DFT results

compound	space group	case	method	remark	result
Cu2ZnSnS4	I-4	-	DFT-PBE	-	calculated widest gap near the Fermi level 0.510 eV; calculated gap between filled and empty levels 0.070 eV
PbSiC2	P3m1	-	DFT-PBE	-	elastic constant C44 71.34 GPa
HfSSe	C2/m	2D sheet, 2 layers	rev-vdW-DF2	-	hole mass (harmonic mean over directions) 0.191 m_e
VMoPt4	C2/m	-	DFT (LDA)	doubtful: it includes the strain energy of another functional's geometry	energy of formation -0.5 eV/atom